At the LDA level, ZrO2 (P42/nmc) (+3.6% uniaxial strain along [110]) (remark: doubtful) shows a m_h* (harmonic average over directions) of 1.315 m0. According to LDA, ZrSiC2 (P3m1, No. 156) (+1.6% biaxial strain in the (0001) plane) has a m_h* (harmonic average over directions) of 1.407 m0.